Crystal; Case; Functional; Remark; Result
a-InGaZnO4 (cooling rate 270 K/ps); "In atom (bonded to 5 O; to 6 O without the defect; 2.55 Å from the defect) at an O vacancy (charge 0; the missing O was bonded to 2 In and 1 Ga; nearest metals Ga at 1.6 Å, In at 1.7 Å, In at 2.5 Å, In at 3.5 Å and In at 3.5 Å)"; HSE06 on r2SCAN geometries; "such values missed their lab check, which had only other elements; a learned potential made the glass"; C_Q(¹¹⁵In) 286 MHz
In-Ga-Zn oxide (amorphous, 3:1:2 metal atomic ratio); In atom (bonded to 6 O at 2.13 to 2.27 Å), defect-free, melt-quenched sample 5; r2SCAN; "such values missed their lab check, which had only other elements; a learned potential made the glass"; "C_Q(¹¹⁵In) -106 MHz; quadrupolar asymmetry parameter η_Q 0.77"
In2O3 in the amorphous state; In atom (bonded to 6 O at 2.10 to 2.28 Å), defect-free, melt-quenched sample 3; LAK on r2SCAN geometries; "such values missed their lab check, which had only other elements; a learned potential made the glass"; C_Q(¹¹⁵In) -137 MHz
amorphous In-Zn oxide (In:Zn = 1:2); "In atom (neighbours O at 2.05, 2.11, 2.15, 2.17 and 2.21 Å; nearest metal Zn at 2.99 Å; 2.37 Å from the defect) at an O vacancy (charge +2; the missing O was bonded to 3 In and 2 Zn; nearest metals Zn at 2.2 Å, In at 2.4 Å, In at 2.4 Å, Zn at 2.4 Å and In at 2.6 Å)"; r2SCAN; "such values missed their lab check, which had only other elements; a learned potential made the glass; the sign means little, as η is near 1"; "C_Q(¹¹⁵In) 229 MHz; quadrupolar asymmetry parameter η_Q 0.98"